First-principles data

In2O3 (amorphous), In atom (bonded to 6 O at 2.04 to 2.41 Å), pristine, quenched model 5 by HSE06 on r2SCAN geometries (remark: such values missed their lab check, which had only other elements; a learned potential made the glass) -> ¹¹⁵In nuclear quadrupole coupling constant (C_Q) -275 MHz
amorphous In-Ga-Zn oxide (In:Ga:Zn = 10:1:1), In atom (bonded to 5 O; to 6 O without the defect; 2.79 Å from the defect) at an O vacancy with one H 2.1 Å away (charge -1; as H on metal; the missing O was bonded to 3 In and 1 Zn; the metals nearest to the vacant site are In at 1.6 Å, In at 1.8 Å, Zn at 2.4 Å, In at 2.8 Å and In at 3.5 Å) by LAK on r2SCAN geometries (remark: such values missed their lab check, which had only other elements; a learned potential made the glass; it may ionize in a larger cell; metals trap two of the electrons, and in HSE06 such forms are almost never as stable as charge +1) -> ¹¹⁵In nuclear quadrupole coupling constant (C_Q) -305 MHz
amorphous indium-zinc oxide (2:1 In:Zn), In atom (bonded to 6 O; 2.75 Å from the defect) (the lower in coupling of 2 such) at interstitial H (charge -1; as a hydroxyl; nearest metals In at 2.4 Å, In at 2.7 Å, In at 2.7 Å, In at 2.8 Å and Zn at 2.8 Å) by HSE06 on r2SCAN geometries (remark: such values missed their lab check, which had only other elements; a learned potential made the glass; the structure isn't a minimum in HSE06; it may ionize in a larger cell; metals trap two of the electrons, and in HSE06 such forms are almost never as stable as charge +1) -> ¹¹⁵In nuclear quadrupole coupling constant (C_Q) -182 MHz
amorphous indium-gallium oxide (2:1 In:Ga), In atom (bonded to 5 O; 3.08 Å from the defect) at an O vacancy holding one H (charge -1; as H on metal; the missing O was bonded to 2 In and 1 Ga; nearest metals Ga at 1.6 Å, In at 1.9 Å, In at 2.4 Å, In at 3.1 Å and Ga at 3.1 Å) by HSE06 on r2SCAN geometries (remark: such values missed their lab check, which had only other elements; a learned potential made the glass; metals trap two of the electrons, and in HSE06 such forms are almost never as stable as charge +1) -> ¹¹⁵In nuclear quadrupole coupling constant (C_Q) -189 MHz